Calculations on CuPd₄Y₅ [P4/mmm] with r²SCAN yield a NN Y–Cu separation of 3.01 Å and a NN Y–Pd separation of 3.02 Å.
With r²SCAN+rVV10, we obtain for caesium cadmium triiodide [C2/m] a NN Cd–I separation of 2.74 Å and a NN Cs–I separation of 3.87 Å.
With r²SCAN, we obtain for Sn₂InPd₄Ca [R3̄m] a NN Pd–In separation of 2.66 Å, a NN Pd–Sn separation of 2.77 Å and a NN Ca–Pd separation of 2.99 Å.
Calculations on MnCsP₆O₁₈ [P1̄] with r²SCAN+U yield a NN P–O separation of 1.45 Å, a NN Mn–O separation of 1.87 Å and a NN Cs–O separation of 3.08 Å.